First-principles data

Ba₂YNbO₆ (BYNO) in C2/m, #12
functional: r2SCAN with spin–orbit coupling
valence spin splitting: 0.00 meV
valence spin splitting coefficient α: 0.00 eV Å
conduction spin splitting: 0.00 meV
conduction spin splitting coefficient α: 0.00 eV Å

Ba₆BiAs₂P in P2₁/c, #14
functional: r2SCAN with spin–orbit coupling
valence spin splitting: 0.00 meV
valence spin splitting coefficient α: 0.00 eV Å
conduction spin splitting: 0.00 meV
conduction spin splitting coefficient α: 0.00 eV Å

KHTeO₃ in P1̄, #2
functional: r2SCAN with spin–orbit coupling
valence spin splitting: 0.00 meV
valence spin splitting coefficient α: 0.00 eV Å
conduction spin splitting: 0.00 meV
conduction spin splitting coefficient α: 0.00 eV Å

ordered In₀.₂₅Ga₀.₇₅N in Cm, #8
functional: r2SCAN with spin–orbit coupling
valence spin splitting: 0.00 meV
conduction spin splitting: 0.00 meV

Ca3BiTe in Cmce
functional: r2SCAN with spin–orbit coupling
valence spin splitting: 0.00 meV
valence spin splitting coefficient α: 0.00 eV Å
conduction spin splitting: 0.00 meV
conduction spin splitting coefficient α: 0.00 eV Å

Na₆Pb₃P₄S₁₆ in R3m, #160
functional: r2SCAN with spin–orbit coupling
valence spin splitting: 0.00 meV
conduction spin splitting: 83 meV
conduction spin splitting coefficient α: 0.52 eV Å

lithium mercury protactinium chloride LiHgPaCl₆ in P3̄1c, #163
functional: r2SCAN with spin–orbit coupling
valence spin splitting: 0.00 meV
valence spin splitting coefficient α: 0.00 eV Å
conduction spin splitting: 0.00 meV
conduction spin splitting coefficient α: 0.00 eV Å

francium lutetium mercury sulfide FrLuHgS₃ in Cmcm, #63
functional: r2SCAN with spin–orbit coupling
valence spin splitting: 0.00 meV
valence spin splitting coefficient α: 0.00 eV Å
conduction spin splitting: 0.00 meV
conduction spin splitting coefficient α: 0.00 eV Å

Ag5GaCl8 in I-4
functional: r2SCAN with spin–orbit coupling
valence spin splitting: 5 meV
valence spin splitting coefficient α: 0.06 eV Å
conduction spin splitting: 0.00 meV

TlGe₃TaO₉ in P6̄c2, #188
functional: r2SCAN with spin–orbit coupling
valence spin splitting: 19 meV
conduction spin splitting: 10 meV
conduction spin splitting coefficient α: 0.13 eV Å

C₁₂H₁₄N₄O₂ in P2₁/c, #14
functional: r2SCAN with spin–orbit coupling
valence spin splitting: 0.00 meV
valence spin splitting coefficient α: 0.00 eV Å
conduction spin splitting: 0.00 meV
conduction spin splitting coefficient α: 0.00 eV Å

NbVCo2Si2 in Pm
functional: r2SCAN with spin–orbit coupling
valence spin splitting: 0.00 meV
conduction spin splitting: 0.00 meV

Rb₅H₃Cl₂ in C2/m, #12
functional: r2SCAN with spin–orbit coupling
valence spin splitting: 0.00 meV
valence spin splitting coefficient α: 0.00 eV Å
conduction spin splitting: 0.00 meV
conduction spin splitting coefficient α: 0.00 eV Å

Cs4AuI2Cl in P2/m
functional: r2SCAN with spin–orbit coupling
valence spin splitting: 0.00 meV
valence spin splitting coefficient α: 0.00 eV Å
conduction spin splitting: 0.00 meV
conduction spin splitting coefficient α: 0.00 eV Å

barium tantalum sulfide Ba₁₁Ta₆S₂₆ in P1, #1
functional: r2SCAN with spin–orbit coupling
valence spin splitting: 0.00 meV
valence spin splitting coefficient α: 0.05 eV Å
conduction spin splitting: 0.00 meV
conduction spin splitting coefficient α: 0.15 eV Å

sodium tin vanadium oxide NaSnVO₅ in C2/c, #15
functional: r2SCAN with spin–orbit coupling
valence spin splitting: 0.00 meV
valence spin splitting coefficient α: 0.00 eV Å
conduction spin splitting: 0.00 meV
conduction spin splitting coefficient α: 0.00 eV Å